Simulation summary

At the derived from the filling of voids (a learned potential's choice of filling) level, NiAsO₃ (#162) (element: Li) shows a Li insertion capacity of 142 mAh/g.